{"formula": "SnHgAg2Te3S", "sg": "Cm, #8", "xc": "G0W0 from r2SCAN (with r2SCAN's spin-orbit coupling added)", "calculated lowest direct energy gap at the G0W0 level including spin–orbit interaction [eV]": 0.31, "calculated G0W0+SOC direct–fundamental gap difference [eV]": 0.03}
{"formula": "Cd2SeS", "sg": "R3m, #160", "xc": "G0W0 from r2SCAN (with r2SCAN's spin-orbit coupling added)", "calculated lowest direct energy gap at the G0W0 level including spin–orbit interaction [eV]": 1.79, "calculated G0W0+SOC direct–fundamental gap difference [eV]": 0.00}
{"formula": "AlGaS3", "sg": "Cc, #9", "xc": "G0W0 from r2SCAN (with r2SCAN's spin-orbit coupling added)", "calculated lowest direct energy gap at the G0W0 level including spin–orbit interaction [eV]": 3.96, "calculated G0W0+SOC direct–fundamental gap difference [eV]": 0.00}
{"formula": "ilmenite CdSnO3", "sg": "R-3", "xc": "G0W0 from r2SCAN (with r2SCAN's spin-orbit coupling added)", "calculated lowest direct energy gap at the G0W0 level including spin–orbit interaction [eV]": 3.23, "calculated G0W0+SOC direct–fundamental gap difference [eV]": 0.11}
{"formula": "InBi3Se6", "sg": "R3m, #160", "xc": "G0W0 from r2SCAN (with r2SCAN's spin-orbit coupling added)", "calculated lowest direct energy gap at the G0W0 level including spin–orbit interaction [eV]": 0.45, "calculated G0W0+SOC direct–fundamental gap difference [eV]": 0.00}
{"formula": "InSbSe3", "sg": "Pnma, #62", "xc": "G0W0 from r2SCAN (with r2SCAN's spin-orbit coupling added)", "calculated lowest direct energy gap at the G0W0 level including spin–orbit interaction [eV]": 1.73, "calculated G0W0+SOC direct–fundamental gap difference [eV]": 0.19}
{"formula": "thorium nitride chloride", "sg": "P4/nmm, #129", "xc": "G0W0 from r2SCAN (with r2SCAN's spin-orbit coupling added)", "calculated lowest direct energy gap at the G0W0 level including spin–orbit interaction [eV]": 4.56, "calculated G0W0+SOC direct–fundamental gap difference [eV]": 0.40}
{"formula": "MgBe2Te3", "sg": "Cmc21", "xc": "G0W0 from r2SCAN (with r2SCAN's spin-orbit coupling added)", "calculated lowest direct energy gap at the G0W0 level including spin–orbit interaction [eV]": 3.70, "calculated G0W0+SOC direct–fundamental gap difference [eV]": 0.19}